With WC, we obtain for MgB2C2 in Pnnm (at 20 GPa) a calculated smallest direct gap of 1.628 eV.
Calculations on KAl$_{2}$BiO$_{6}$ in R3, no. 146 (at p = 8 GPa) with GW (G₀W₀@HSE06) yield a calculated smallest direct gap of 2.394 eV.
With HSE06+D3(BJ), we obtain for lutetium oxide iodide (LuOI) in P4/nmm, no. 129 (with the lattice vectors of LaOI) a calculated smallest direct gap of 4.099 eV.
Calculations on Zr$_{3}$SeS$_{5}$ in R3, no. 146 (under biaxial strain of -1% in the (0001) plane) with GLLB-SC yield a calculated smallest direct gap of 2.230 eV.
Measurements on unstrained GaN (P63mc) find a band gap of 3.39 eV (300 K). With HISS, we obtain for gallium(III) nitride (GaN) (shear strain of +4.5% between the [1$\bar{1}$00] and [11$\bar{2}$0] directions) a calculated smallest direct gap of 4.087 eV, a strain energy of 9.001 meV atom⁻¹ and a shearing stress of 5.747 GPa.
With PBEsol, we obtain for AlB2N3 in Imm2 (+2% biaxial strain in the (010) plane, other dimensions held) a calculated smallest direct gap of 3.264 eV.
With r2SCAN, we obtain for Li2CdPbO4 in I-42m (remark: doubtful: it relaxed to a cell whose proportions differ from the given one's by over 8%) a calculated smallest direct gap of 1.189 eV.
Calculations on ZrTi$_{2}$SnS$_{8}$ in P2/m, no. 10 (under biaxial strain of +0.75% in the (001) plane) with HSE06+D3(BJ) yield a calculated smallest direct gap of 1.223 eV.